First-principles data

When Mo2SeS3 (P3m1) is calculated with derived from AMSET without the carriers' screening of phonons (r²SCAN's bands fitted to HSE06's, with spin-orbit coupling), and from the phonons' Boltzmann equation (r²SCAN+rVV10), the figure of merit zT at 600 K and optimal electron doping, with κ_l scaled from its 300 K value is 0.093. When ordered BeGe0.5Si0.5As2 (I-4) is calculated with derived from AMSET without the carriers' screening of phonons (r²SCAN's bands fitted to HSE06's, with spin-orbit coupling), and from the phonons' Boltzmann equation (r²SCAN), the figure of merit zT at 600 K and optimal electron doping, with κ_l scaled from its 300 K value is 0.0367.